Simulation summary

* NiAg7 (No. 225): HSE06 lowest optical phonon at the zone centre (negative if imaginary) 50.48 cm⁻¹
* La2AgCu (No. 225): HSE06 lowest optical phonon at the zone centre (negative if imaginary) 57.58 cm⁻¹
* Cd6HfO8 (Fm-3m), on the lattice of Ca6HfO8: MACE-MPA-0 (machine-learned potential) lowest optical phonon at the zone centre (negative if imaginary) 51.68 cm⁻¹
* bismuth selenobromide (No. 186), +2.25% biaxial strain in the (0001) plane: PET-MAD-S 1.6+D3(BJ) (machine-learned potential) lowest optical phonon at the zone centre (negative if imaginary) 20.20 cm⁻¹